Calculated properties

HfTi4S4Se6 (space group P3m1), substitutional antimony impurity at the titanium site (Sb_Ti) (site 2 of 4), 25% Sb / HSE06+D3(BJ) / near-Fermi-level density of states (DOS, window half-width ≈ 0.4 eV) 0.194 states/eV per atom
VAu (space group P4/nmm), neutral Au vacancy, 32-atom cell / r2SCAN+rVV10 / near-Fermi-level density of states (DOS, window half-width ≈ 0.4 eV) 1.047 states/eV per atom